Simulation summary

[r2SCAN meta-GGA] NbHfCa2As4 (space group P2/m): permittivity at 633 nm (ε1) = 5.3, permittivity at 633 nm (ε2) = 8.9
[r2SCAN+rVV10] La3SiTe2 (space group Immm): permittivity at 633 nm (ε1) = 6.4, permittivity at 633 nm (ε2) = 6.8
[r2SCAN meta-GGA] Bi2Au2Pd (space group C2/m): permittivity at 633 nm (ε1) = -13, permittivity at 633 nm (ε2) = 24
[r2SCAN meta-GGA] Ga2In3Y2 (space group Cmmm): permittivity at 633 nm (ε1) = -7.0, permittivity at 633 nm (ε2) = 23
[r2SCAN meta-GGA] NbMo (space group P4/nmm): permittivity at 633 nm (ε1) = -3.9, permittivity at 633 nm (ε2) = 27
[r2SCAN meta-GGA] Ga2AuBaGe (space group I4mm): permittivity at 633 nm (ε1) = 2.8, permittivity at 633 nm (ε2) = 26
[r2SCAN meta-GGA] IrOsSc2 (space group Fm-3m): permittivity at 633 nm (ε1) = -0.18, permittivity at 633 nm (ε2) = 17
[r2SCAN meta-GGA] ZnIr2Sc2 (space group Immm): permittivity at 633 nm (ε1) = 2.3, permittivity at 633 nm (ε2) = 16